Simulation summary

compound	system	functional	remark	charge transfer (CT) in electrons from lower layer 1 to upper layer 2 [×10¹² cm⁻²]	charge transfer (CT) in electrons from lower layer 2 to upper layer 3 [×10¹² cm⁻²]
3L MoS2/WS2/MoS2 (AbA BcB AbA, bottom → top)	sites labeled bottom to top, uppercase for anions and lowercase for cations, strained to the same lattice parameter	r2SCAN+rVV10	not checked against measurements	0.69	-0.69